Simulation summary

Al₆BeLi₄SiO₈N₄ (Pmn2₁, No. 31) by r2SCAN+rVV10 → calculated bandgap 4.84 eV
Nb₄Sn₃O₁₆ (Immm, No. 71) by HSE06 → calculated bandgap 4.17 eV
MoSi₆₂As (R3m, No. 160) by HSE06 → calculated bandgap 0.55 eV
GaZnY₃CaSe₈ (Pmn2₁, No. 31) by HSE06 → calculated bandgap 2.80 eV
TcMnSi₁₄N₃₂ (P-1, No. 2) by HSE06 → calculated bandgap 2.53 eV
Al₈Ga₈Mg₇EuO₃₂ (C2, No. 5) by HSE06 → calculated bandgap 0.43 eV
Zr₁₁Hf₂₄Bi₂Ge₁₁O₉₆ (C2, No. 5) by HSE06 → calculated bandgap 2.13 eV
CsTiO(OH)3 (R-3m) by HSE06 → calculated bandgap 6.49 eV
MgNaGeSe₃ (C2/m, No. 12) by HSE06 → calculated bandgap 2.95 eV
Sr4La2Fe2Ga2O13 (Cmmm) by r2SCAN+U → calculated bandgap 1.77 eV
ordered Sn₀.₂₅Ge₀.₇₅Se (Pm, No. 6) by HSE06 → calculated bandgap 1.18 eV
NaSr4SnSe3S (Pmmn) by HSE06 → calculated bandgap 1.04 eV
Mo₂InCuO₈ (P-1, No. 2) by DD-r2SCANH with spin-orbit coupling → calculated bandgap 4.18 eV
Cs₂WO₃F₄ (P-1, No. 2) by r2SCAN+rVV10 → calculated bandgap 3.70 eV
Cd₂GeS₄ (I-4, No. 82) by HSE06 → calculated bandgap 2.80 eV
TiCe₂La₂N₅ (Immm, No. 71) by GGA-PBEsol → calculated bandgap 0.00 eV
Bi₃B₅O₁₂ (Pnma, No. 62), ISPIN = 1 by HSE06+D3 → calculated bandgap 4.80 eV
Nb₄Ca₃O₁₂F₂ (C2/c, No. 15) by r²SCAN → calculated bandgap 4.20 eV
Al₃AsP₂ (Imm2, No. 44) by HSE06 → calculated bandgap 2.12 eV
Ga₈CuLi₇Te₁₆ (P-4, No. 81) by DD-RSH-CAM with spin-orbit coupling → calculated bandgap 2.36 eV
Ca8PtGe15O40 (Cm) by DD-r2SCANH with spin-orbit coupling → calculated bandgap 4.26 eV
VKTeO₆ (P-31c, No. 163) by HSE06 → calculated bandgap 3.03 eV
InMg₂AgS₄ (I-42m, No. 121) by HSE06 → calculated bandgap 2.85 eV
cadmium hydroxyfluoride (P2₁2₁2₁, No. 19) by HSE06+D3 → calculated bandgap 3.83 eV
Y2TaO4(PO4) (I-4m2) by DD-r2SCANH with spin-orbit coupling → calculated bandgap 7.78 eV
Sc₆MgC₂O₆ (Fm-3m, No. 225) by r²SCAN → calculated bandgap 0.08 eV
WVBiO₇ (P2₁, No. 4) by r2SCAN+rVV10 → calculated bandgap 1.73 eV
Sr₄As₂O (P4/nmm, No. 129) by HSE06 → calculated bandgap 1.54 eV
In₂MgSeS₃ (P4₁, No. 76) by HSE06 → calculated bandgap 1.74 eV
TcBi₁₄LaO₈Se₁₆ (P4mm, No. 99) by HSE06 → calculated bandgap 1.03 eV
V₁₁S₂₁ (R-3, No. 148) by HSE06 → calculated bandgap 0.24 eV
Rb₂HfO₄ (C2/c, No. 15) by an optimally tuned hybrid with spin-orbit coupling → calculated bandgap 7.38 eV